{"compound": "gas-phase reaction SiMeF3 → SiMeF2 + F", "method": "ωB97M-V//PBE0-D3(BJ)", "bond dissociation enthalpy at 298 K [kJ/mol]": 686.5, "Gibbs energy of reaction at 298 K and 1 bar [kJ/mol]": 640, "Gibbs energy of reaction at 500 K and 1 bar [kJ/mol]": 609, "Gibbs energy of reaction at 700 K and 1 bar [kJ/mol]": 577}
{"compound": "gas-phase reaction SnCl3(NHEt) → SnCl3 + NHEt", "method": "PBE0-D3(BJ)", "remark": "not checked against measurements", "bond dissociation enthalpy at 298 K [kJ/mol]": 257.0, "reaction entropy at 298 K and 1 bar [J/(mol K)]": 180}
{"compound": "gas-phase reaction SnMe3(NEtMe) → SnMe2(NEtMe) + Me", "method": "ωB97M-V//PBE0-D3(BJ)", "bond dissociation enthalpy at 298 K [kJ/mol]": 280.2, "Gibbs energy of reaction at 298 K and 1 bar [kJ/mol]": 232, "Gibbs energy of reaction at 500 K and 1 bar [kJ/mol]": 199, "Gibbs energy of reaction at 700 K and 1 bar [kJ/mol]": 166}
{"compound": "gas-phase reaction AgCl(N2) → AgCl + N2", "method": "r²SCAN-D4//PBE0-D3(BJ)", "remark": "not checked against measurements", "bond dissociation enthalpy at 298 K [kJ/mol]": 67.4}